[RPBE//r2SCAN+rVV10] clean (110) facet of W, H2O adsorbed on a full inhibitor layer of butanoic acid (bound by nPrCOOH → C4H7O* + O* + ½ H2; 4.0 per nm²), 1.48 nm² cell (remark: r2SCAN+rVV10 missed its lab check on layers' densities and losses): energy of molecular adsorption, with negative values meaning bound = 0.29 eV
[r2SCAN+rVV10] pristine TiN(100), trimethylindium adsorbed on a full inhibitor layer of aniline (bound by aniline → C6H6N* + ½ H2; 4.5 per nm²), 1.78 nm² cell (remark: not checked against measurements): energy of molecular adsorption, with negative values meaning bound = -0.58 eV
[rev-vdW-DF2//r2SCAN+rVV10] hydroxylated monoclinic HfO2(-111), with 2.3 terminal OH and 2.3 bridging OH per nm², HfCl4 adsorbed on a full inhibitor layer of butanethiol (bound by BuSH + OH* → C4H9S* + H2O; 3.8 per nm²), less one molecule per cell,, 1.31 nm² cell (remark: not checked against measurements): energy of molecular adsorption, with negative values meaning bound = -1.65 eV
[optB88-vdW//r2SCAN+rVV10] bare Ru(0001), RuO4 adsorbed on a full inhibitor layer of diethyl sulfide (bound by Et2S → C2H5S* + C2H5*; 2.5 per nm²), less one molecule per cell,, 1.57 nm² cell (remark: not checked against measurements; a structure isn't fully relaxed): energy of molecular adsorption, with negative values meaning bound = -4.24 eV
[rev-vdW-DF2//r2SCAN+rVV10] alpha-cristobalite SiO2(101) with 4.9 surface NH2 sites/nm², tetrakis(ethylmethylamido)hafnium adsorbed, 1.63 nm² cell (remark: not checked against measurements; the slab has a lower form; the surface is metastable, as it has a lower form): energy of molecular adsorption, with negative values meaning bound = -0.71 eV
[optB88-vdW//r2SCAN+rVV10] amorphous MoO3 with 4.1 OH per nm² (a model of molybdenum's native oxide), carrying the product of O-H* + Ru(EtCp)(dmpd) → O-Ru(EtCp)* + Hdmpd, H2 adsorbed, 1.46 nm² cell (remark: not checked against measurements; one patch of a glass that a learned potential made; the precursor's own reaction is doubtful): energy of molecular adsorption, with negative values meaning bound = -0.14 eV
[rev-vdW-DF2//r2SCAN+rVV10] a-TiO2 (4.1 OH/nm²), Mo(C6H6)2 adsorbed, 1.46 nm² cell (remark: not checked against measurements; a structure isn't fully relaxed; an electron probably moves on adsorption; one patch of a glass that a learned potential made; the adsorbed molecule is an ion): energy of molecular adsorption, with negative values meaning bound = -1.20 eV
[r2SCAN+rVV10] bare Cu(111), tris(acetylacetonato)ruthenium adsorbed, 1.48 nm² cell (remark: a lower, reacted state exists): energy of molecular adsorption, with negative values meaning bound = -1.18 eV
[rev-vdW-DF2//r2SCAN+rVV10] Si(100)-(2×1):NH2,H (one pair per dimer, NH2 confined to one side of the dimer row), tricarbonyl(trimethylenemethane)ruthenium adsorbed on a full inhibitor layer of butanethiol (bound by BuSH + NH2* → C4H9S* + NH3; 3.4 per nm²), 1.18 nm² cell (remark: not checked against measurements): energy of molecular adsorption, with negative values meaning bound = -0.41 eV
[optB88-vdW//r2SCAN+rVV10] wurtzite CoO(0001) with 5.7 bridging OH per nm² (a model of cobalt's native oxide), bis(ethylcyclopentadienyl)ruthenium adsorbed on a full inhibitor layer of (dimethylamino)trimethylsilane (bound by SiMe3(NMe2) + H* → SiC3H9* + C2H7N; 2.8 per nm²), 1.40 nm² cell (remark: not checked against measurements; this method nearly closes the oxide's gap): energy of molecular adsorption, with negative values meaning bound = -0.81 eV
[r2SCAN+rVV10] bare Mo(110), dicarbonyl(methylcyclopentadienyl)(nitrosyl)molybdenum adsorbed on a full inhibitor layer of aniline (bound by aniline → C6H6N* + ½ H2; 2.6 per nm²), 1.54 nm² cell (remark: not checked against measurements): energy of molecular adsorption, with negative values meaning bound = -0.75 eV
[r2SCAN+rVV10] a-Si3N4 with 4.3 NH2/nm² and 4.3 NH/nm², tricarbonyl(trimethylenemethane)ruthenium adsorbed on a full inhibitor layer of pinacolborane (bound by HBpin + H* → BC6H12O2* + H2; 1.7 per nm²), less one molecule per cell,, 1.16 nm² cell (remark: not checked against measurements; one patch of a glass that a learned potential made; the slab has a lower form): energy of molecular adsorption, with negative values meaning bound = -0.79 eV